First-principles data

Q: What does PBEsol give for CsHg₂GaTe₄ (I222, orthorhombic) (lattice parameters set to CsHg₂InTe₄ values)?
A: The GH is 6.43 GPa, the Young's modulus (Voigt–Reuss–Hill average) is 16.08 GPa, the Poisson's ratio νH in the Hill approximation is 0.249, the polycrystalline longitudinal sound velocity is 1.796 km/s and the polycrystalline transverse sound velocity is 1.038 km/s.

Task: estimate the r²SCAN+rVV10 result for ZrHfSnSe₆ (P3m1, trigonal).
Answer: GH 22.00 GPa, Young's modulus (Voigt–Reuss–Hill average) 54.27 GPa, elastic stiffness constant C11 119.5 GPa, elastic stiffness constant C12 26.95 GPa and elastic stiffness constant C13 9.65 GPa

Task: estimate the PET-OMat-S (machine-learned potential) result for Mn₃Fe₆Ni₄Pt₂ (P-1, triclinic).
Answer: GH 81.14 GPa, Young's modulus (Voigt–Reuss–Hill average) 193.3 GPa, Poisson's ratio νH in the Hill approximation 0.192, polycrystalline longitudinal sound velocity 4.472 km/s, polycrystalline transverse sound velocity 2.762 km/s and elastic Debye temperature θD 399.4 K

Task: estimate the MACE-MPA-0+D3(BJ) (machine-learned potential) result for Ba₃Sr₂ZnO₆ (C2, monoclinic).
Answer: GH 37.11 GPa, Young's modulus (Voigt–Reuss–Hill average) 94.56 GPa, Poisson's ratio νH in the Hill approximation 0.274, polycrystalline longitudinal sound velocity 4.599 km/s, polycrystalline transverse sound velocity 2.566 km/s and elastic Debye temperature θD 322.3 K